Simulation summary

According to mBEEF, PbInLa<sub>6</sub>Ge (space group #174) (remark: doubtful: it includes the strain energy of another functional's geometry) has a ΔE<sub>mix</sub> vs. P-62m La<sub>6</sub>InGe<sub>2</sub> and P-62m La<sub>6</sub>InPb<sub>2</sub> of 0.787 meV atom⁻¹.